First-principles data

Crystal, Symmetry, Case, Functional, Remark, Result
epsilon-Fe5Al8, -, "point defect Co_Fe (12-fold site), 1 out of 10", SOGGA11, doubtful: it includes the strain energy of another functional's geometry, substitution energy -0.11 eV
LiYS2, "I41/amd, no. 141", "point defect V_Y⁰, 32-atom supercell, elemental reference states", PET-OMat-S (machine-learned potential), -, E_f 9.25 eV